Calculated properties

HSEsol predicts that a (101) slab of tetragonal W<sub>3</sub>Cr<sub>2</sub> (No. 123) (11.9 Å slab) has a density of states within about 0.2 eV of the Fermi level of 0.430 states/eV per atom, a spin polarisation near the Fermi level of 0.57 % and a largest spin moment on one atom of 3.518 μB.
WC predicts that the (101) surface of Ga6Sn (P4/nbm) (9.4 Å film) has a density of states within about 0.2 eV of the Fermi level of 0.433 states/eV per atom.
OFR2 gives a (010) slab of orthorhombic Sr<sub>6</sub>Zn<sub>5</sub>Al (No. 65) (16.2 Å slab) a density of states within about 0.2 eV of the Fermi level of 0.840 states/eV per atom.
HSE predicts that the (110) surface of Ni4Zn (I4/m) (11.8 Å film) has a density of states within about 0.2 eV of the Fermi level of 0.279 states/eV per atom, a spin polarisation near the Fermi level of -5.96 % and a largest spin moment on one atom of 0.985 μB.
HSE gives a (001) slab of orthorhombic TiV<sub>2</sub>Si<sub>6</sub> (No. 21) (6.4 Å slab) a density of states within about 0.2 eV of the Fermi level of 0.211 states/eV per atom, a spin polarisation near the Fermi level of -26.45 % and a largest spin moment on one atom of 1.749 μB.
GGA-PBEsol gives a thin (111)-oriented layer of Pt (thickness ≈ 9 Å, Pd substituted for the outermost Pt) a density of states within about 0.2 eV of the Fermi level of 2.053 states/eV per atom.
GGA-PBEsol predicts that a thin (100)-oriented layer of FeGe<sub>2</sub> (ca. 9 Å thick) has a density of states within about 0.2 eV of the Fermi level of 0.690 states/eV per atom, a spin polarisation near the Fermi level of -20.31 % and a largest spin moment on one atom of 1.339 μB.
GGA-PBEsol gives tetragonal SrMnRhGe<sub>2</sub> (No. 119) a density of states within about 0.2 eV of the Fermi level of 0.466 states/eV per atom, a spin polarisation near the Fermi level of -14.12 %, a shear modulus (Hill average) of 54.24 GPa, a Young's modulus (Hill average) of 135.4 GPa, an elastic constant C11 of 161.7 GPa and an elastic constant C12 of 54.50 GPa.
r2SCAN+SOC predicts that MgPdGa (P-62m) has a density of states within about 0.2 eV of the Fermi level of 0.328 states/eV per atom.
GGA-PBEsol gives a (001) slab of tetragonal TaRh (No. 129) (11.9 Å slab) a density of states within about 0.2 eV of the Fermi level of 1.079 states/eV per atom.
r2SCAN+SOC predicts that the (100) surface of CaScPt2Al (I-4m2) (6.2 Å film) has a density of states within about 0.2 eV of the Fermi level of 0.510 states/eV per atom.
GGA-PBEsol predicts that a (10-11) slab of rhombohedral Mg<sub>2</sub>Hf<sub>2</sub>Pt<sub>3</sub> (No. 166) (7.8 Å slab) has a density of states within about 0.2 eV of the Fermi level of 0.470 states/eV per atom.